First-principles data

Crystal, System, Method, Remark, Hf 4f7/2 chemical shift referenced to the substrate's own Hf 4f7/2 line [eV], Hf 4f7/2 initial-state shift vs. the substrate line [eV], Final-state term of ΔEB(Hf 4f7/2) relative to the substrate peak [eV]
bare monoclinic HfO2(001), "surface Hf atom (bonded to 6 O, and to C of the adsorbate; 0.8 Å below the adsorbate-free surface's top heavy atom) beside reacted AlEt3 (split into C4H10Al (on Hf and O) and C2H5 (on Hf)), coverage 0.95 per nm²", r2SCAN ΔSCF on r2SCAN+rVV10 geometries, "its lab check passed, but had no case like this; the surface is metastable, as it has a lower form; other products may be lower; less sure for a transition metal in a compound", 0.02, 0.06, -0.04